Computed values

* Ba2MgGa4Ge3 (space group P-4m2, no. 115): r2SCAN unscreened Drude plasma frequency ħω_p 4.14 eV, minimum unscreened plasma energy over polarizations 1.39 eV, lowest volume plasmon energy Ep 12.19 eV, −ε1/ε2 at 633 nm 0.02, solar-weighted absorptance of an optically thick sample 40 %, visible light transmission (VLT) through a 10 nm film 20 %
* CaLa3Ga4 (space group P4/mmm): r2SCAN unscreened Drude plasma frequency ħω_p 3.62 eV, minimum unscreened plasma energy over polarizations 3.54 eV, lowest volume plasmon energy Ep 11.21 eV, −ε1/ε2 at 633 nm 0.14, solar-weighted absorptance of an optically thick sample 38 %, visible light transmission (VLT) through a 10 nm film 17 %
* Zr4C2BiSb (space group P-6m2, no. 187): r2SCAN unscreened Drude plasma frequency ħω_p 4.94 eV, minimum unscreened plasma energy over polarizations 3.14 eV, lowest volume plasmon energy Ep 18.12 eV, −ε1/ε2 at 633 nm 0.15, solar-weighted absorptance of an optically thick sample 43 %, visible light transmission (VLT) through a 10 nm film 31 %
* ZrCuZn2 (space group Cmcm, no. 63): r2SCAN unscreened Drude plasma frequency ħω_p 4.07 eV, minimum unscreened plasma energy over polarizations 3.51 eV, lowest volume plasmon energy Ep 14.80 eV, solar-weighted absorptance of an optically thick sample 41 %, visible light transmission (VLT) through a 10 nm film 20 %, spectral extent of optical hyperbolicity 0.00 eV
* Ti3NiAl2N (space group Fd-3m, no. 227): r2SCAN unscreened Drude plasma frequency ħω_p 1.61 eV, lowest volume plasmon energy Ep 17.87 eV, −ε1/ε2 at 633 nm 0.05, solar-weighted absorptance of an optically thick sample 45 %, visible light transmission (VLT) through a 10 nm film 30 %, interband ε2 averaged over 800–2500 nm 42
* RuIrB2 (space group P-6m2, no. 187): r2SCAN unscreened Drude plasma frequency ħω_p 5.69 eV, minimum unscreened plasma energy over polarizations 3.44 eV, lowest volume plasmon energy Ep 13.37 eV, solar-weighted absorptance of an optically thick sample 48 %, visible light transmission (VLT) through a 10 nm film 35 %, spectral extent of optical hyperbolicity 0.00 eV
* ScHf2Ni3 (space group P4/mmm, no. 123): r2SCAN unscreened Drude plasma frequency ħω_p 4.81 eV, minimum unscreened plasma energy over polarizations 3.05 eV, lowest volume plasmon energy Ep 14.11 eV, solar-weighted absorptance of an optically thick sample 43 %, visible light transmission (VLT) through a 10 nm film 37 %, spectral extent of optical hyperbolicity 0.00 eV
* SrPd2Al2 (space group P4/nmm, no. 129): r2SCAN unscreened Drude plasma frequency ħω_p 5.02 eV, minimum unscreened plasma energy over polarizations 3.66 eV, lowest volume plasmon energy Ep 11.81 eV, −ε1/ε2 at 633 nm 1.0, solar-weighted absorptance of an optically thick sample 26 %, visible light transmission (VLT) through a 10 nm film 39 %
* LaZnAl3 (space group I4mm): r2SCAN unscreened Drude plasma frequency ħω_p 3.45 eV, minimum unscreened plasma energy over polarizations 3.09 eV, lowest volume plasmon energy Ep 13.49 eV, solar-weighted absorptance of an optically thick sample 38 %, visible light transmission (VLT) through a 10 nm film 16 %, spectral extent of optical hyperbolicity 0.00 eV
* YMgPd4In2 (space group R-3m, no. 166): r2SCAN unscreened Drude plasma frequency ħω_p 5.43 eV, minimum unscreened plasma energy over polarizations 4.50 eV, lowest volume plasmon energy Ep 12.24 eV, −ε1/ε2 at 633 nm 0.64, solar-weighted absorptance of an optically thick sample 34 %, visible light transmission (VLT) through a 10 nm film 41 %
* Pd3Pt2 (space group I4/mmm, no. 139): r2SCAN unscreened Drude plasma frequency ħω_p 6.94 eV, minimum unscreened plasma energy over polarizations 6.50 eV, −ε1/ε2 at 633 nm 1.1, solar-weighted absorptance of an optically thick sample 22 %, visible light transmission (VLT) through a 10 nm film 20 %, spectral extent of optical hyperbolicity 0.00 eV
* SrPd4Au8 (space group I4/mmm, no. 139): r2SCAN unscreened Drude plasma frequency ħω_p 4.74 eV, minimum unscreened plasma energy over polarizations 4.29 eV, −ε1/ε2 at 633 nm 0.28, solar-weighted absorptance of an optically thick sample 38 %, visible light transmission (VLT) through a 10 nm film 31 %, spectral extent of optical hyperbolicity 0.00 eV
* PdCu5Au2 (space group I4/mmm, no. 139): r2SCAN unscreened Drude plasma frequency ħω_p 7.10 eV, minimum unscreened plasma energy over polarizations 6.76 eV, −ε1/ε2 at 633 nm 0.86, solar-weighted absorptance of an optically thick sample 27 %, visible light transmission (VLT) through a 10 nm film 31 %, spectral extent of optical hyperbolicity 0.00 eV
* YSc2Au4Si4 (space group Immm, no. 71): r2SCAN unscreened Drude plasma frequency ħω_p 2.78 eV, minimum unscreened plasma energy over polarizations 1.96 eV, lowest volume plasmon energy Ep 15.45 eV, solar-weighted absorptance of an optically thick sample 48 %, visible light transmission (VLT) through a 10 nm film 20 %, spectral extent of optical hyperbolicity 0.00 eV
* Sc2PtIn8 (space group P4/mmm): r2SCAN unscreened Drude plasma frequency ħω_p 4.78 eV, minimum unscreened plasma energy over polarizations 3.32 eV, lowest volume plasmon energy Ep 12.19 eV, −ε1/ε2 at 633 nm 0.29, solar-weighted absorptance of an optically thick sample 34 %, visible light transmission (VLT) through a 10 nm film 17 %
* BaCa3Mg8 (space group R3m): r2SCAN unscreened Drude plasma frequency ħω_p 3.57 eV, minimum unscreened plasma energy over polarizations 3.51 eV, lowest volume plasmon energy Ep 9.62 eV, −ε1/ε2 at 633 nm 2.2, solar-weighted absorptance of an optically thick sample 23 %, visible light transmission (VLT) through a 10 nm film 51 %
* β′-AgZn (space group Pm-3m, no. 221): r2SCAN unscreened Drude plasma frequency ħω_p 9.67 eV, −ε1/ε2 at 633 nm 4.4, solar-weighted absorptance of an optically thick sample 17 %, visible light transmission (VLT) through a 10 nm film 47 %, interband ε2 averaged over 800–2500 nm 0.49
* ScZr2Ru4Al (space group R-3m, no. 166): r2SCAN unscreened Drude plasma frequency ħω_p 4.18 eV, minimum unscreened plasma energy over polarizations 4.10 eV, lowest volume plasmon energy Ep 13.72 eV, solar-weighted absorptance of an optically thick sample 46 %, visible light transmission (VLT) through a 10 nm film 24 %, spectral extent of optical hyperbolicity 0.00 eV
* Sc5MgAu4 (space group P4/mmm): r2SCAN unscreened Drude plasma frequency ħω_p 4.68 eV, minimum unscreened plasma energy over polarizations 3.73 eV, lowest volume plasmon energy Ep 12.08 eV, −ε1/ε2 at 633 nm 0.42, solar-weighted absorptance of an optically thick sample 42 %, visible light transmission (VLT) through a 10 nm film 48 %
* VNi2Ru (space group I-4m2, no. 119): r2SCAN unscreened Drude plasma frequency ħω_p 4.36 eV, lowest volume plasmon energy Ep 11.33 eV, solar-weighted absorptance of an optically thick sample 33 %, visible light transmission (VLT) through a 10 nm film 8 %, spectral extent of optical hyperbolicity 0.00 eV, interband ε2 averaged over 800–2500 nm 53
* Ta4NbSn (space group C2/m, no. 12): r2SCAN unscreened Drude plasma frequency ħω_p 3.66 eV, minimum unscreened plasma energy over polarizations 3.06 eV, lowest volume plasmon energy Ep 20.06 eV, solar-weighted absorptance of an optically thick sample 41 %, visible light transmission (VLT) through a 10 nm film 18 %, spectral extent of optical hyperbolicity 0.00 eV
* AuAs4 (space group P21/c, no. 14): r2SCAN unscreened Drude plasma frequency ħω_p 3.02 eV, minimum unscreened plasma energy over polarizations 2.59 eV, lowest volume plasmon energy Ep 17.63 eV, solar-weighted absorptance of an optically thick sample 54 %, visible light transmission (VLT) through a 10 nm film 28 %, spectral extent of optical hyperbolicity 0.00 eV
* Hf4C3 (space group R-3m, no. 166): r2SCAN unscreened Drude plasma frequency ħω_p 3.13 eV, minimum unscreened plasma energy over polarizations 2.46 eV, lowest volume plasmon energy Ep 20.33 eV, solar-weighted absorptance of an optically thick sample 52 %, visible light transmission (VLT) through a 10 nm film 30 %, spectral extent of optical hyperbolicity 0.00 eV
* Sr7Sb3N2 (space group I4/mmm, no. 139): r2SCAN+rVV10 unscreened Drude plasma frequency ħω_p 1.76 eV, minimum unscreened plasma energy over polarizations 0.82 eV, lowest volume plasmon energy Ep 10.20 eV, solar-weighted absorptance of an optically thick sample 75 %, visible light transmission (VLT) through a 10 nm film 74 %, spectral extent of optical hyperbolicity 0.00 eV
* Ti2IrPdCu2In2 (space group P-4m2): r2SCAN unscreened Drude plasma frequency ħω_p 3.01 eV, lowest volume plasmon energy Ep 13.53 eV, solar-weighted absorptance of an optically thick sample 48 %, visible light transmission (VLT) through a 10 nm film 28 %, spectral extent of optical hyperbolicity 0.00 eV, interband ε2 averaged over 800–2500 nm 25
* Ti2NiIr (space group Fm-3m, no. 225): r2SCAN unscreened Drude plasma frequency ħω_p 4.37 eV, lowest volume plasmon energy Ep 12.53 eV, solar-weighted absorptance of an optically thick sample 43 %, visible light transmission (VLT) through a 10 nm film 28 %, interband ε2 averaged over 800–2500 nm 44
* PuAu2Si2 (space group I4/mmm, no. 139): r2SCAN unscreened Drude plasma frequency ħω_p 3.51 eV, minimum unscreened plasma energy over polarizations 2.62 eV, solar-weighted absorptance of an optically thick sample 45 %, visible light transmission (VLT) through a 10 nm film 26 %, interband ε2 averaged over 800–2500 nm 32
* C15 EuPd2: r2SCAN unscreened Drude plasma frequency ħω_p 2.67 eV, lowest volume plasmon energy Ep 8.46 eV, solar-weighted absorptance of an optically thick sample 44 %, visible light transmission (VLT) through a 10 nm film 21 %, interband ε2 averaged over 800–2500 nm 30
* Ba2ZnSi3 (space group Fmmm, no. 69): r2SCAN unscreened Drude plasma frequency ħω_p 2.69 eV, minimum unscreened plasma energy over polarizations 1.60 eV, lowest volume plasmon energy Ep 11.31 eV, solar-weighted absorptance of an optically thick sample 60 %, visible light transmission (VLT) through a 10 nm film 36 %, spectral extent of optical hyperbolicity 0.00 eV
* InSn5 (space group Cmmm, no. 65): r2SCAN unscreened Drude plasma frequency ħω_p 9.63 eV, minimum unscreened plasma energy over polarizations 9.52 eV, lowest volume plasmon energy Ep 12.93 eV, −ε1/ε2 at 633 nm 1.3, solar-weighted absorptance of an optically thick sample 12 %, visible light transmission (VLT) through a 10 nm film 10 %
* Y5AuTe4 (space group I4/m, no. 87): r2SCAN+rVV10 unscreened Drude plasma frequency ħω_p 1.67 eV, minimum unscreened plasma energy over polarizations 1.44 eV, lowest volume plasmon energy Ep 15.50 eV, solar-weighted absorptance of an optically thick sample 58 %, visible light transmission (VLT) through a 10 nm film 53 %, spectral extent of optical hyperbolicity 0.00 eV
* Sr5Cu2In (space group I4/mcm, no. 140): r2SCAN unscreened Drude plasma frequency ħω_p 2.09 eV, lowest volume plasmon energy Ep 9.35 eV, −ε1/ε2 at 633 nm 0.60, solar-weighted absorptance of an optically thick sample 39 %, visible light transmission (VLT) through a 10 nm film 43 %, spectral extent of optical hyperbolicity 0.00 eV